formula & space group & system & method & remark & result \\
\hline
Sn2V2SSe7 & P3m1 & - & SOGGA & - & mean density of states in a window of roughly ±0.4 eV centred on E_F 0.581 states/eV per atom; spin polarization near the Fermi level -1.86 %; largest on-site spin moment 0.817 Bohr magnetons \\
W2TiS5Te & Cm & - & r2SCAN+rVV10 & doubtful: it includes the strain energy of another functional's geometry & formation energy per atom -0.93 eV per atom \\
Cl6Fr2InK & No. 225 & - & PET-MAD-S 1.6 (machine-learned potential) & - & bulk modulus 22 GPa \\
Br2La2Si & No. 166 & - & PET-OMAD-S+D3(BJ) (machine-learned potential) & - & atomic volume 30.4 A^3/atom \\
As2In5N3 & No. 139 & at a pressure of 12 GPa & PET-OMAD-S (machine-learned potential) & doubtful: it relaxed to a cell whose proportions differ from the given one's by over 8% & atomic volume 15.7 A^3/atom \\
HgS7Zn6 & No. 160 & - & HSE06 & - & formation energy per atom -0.83 eV per atom \\
Au2Ba4O & No. 11 & - & r2SCAN & - & atomic volume 37.5 A^3/atom \\
LaNaO6Ti2 & No. 123 & -1% isotropic strain within the (100) plane & PBEsol & - & atomic volume 11.4 A^3/atom \\
TaV7 & I4/mmm & at 12 GPa & PBEsol & - & atomic volume 12.8 A^3/atom \\
CrAg3 & Pm-3m & - & LDA & - & calculated energy gap 0.00 eV \\
C10H24N2NiO6 & No. 5 & - & TASK & - & largest on-site spin moment 1.692 Bohr magnetons \\
Al5AsGaN5 & No. 1 & +2.4% isotropic strain within the (001) plane & HSE06 & - & calculated direct gap E_g,dir 1.765 eV; strain energy per atom 12.59 meV/atom; direction-averaged in-plane stress σ_ip (positive for tension) 6.767 GPa \\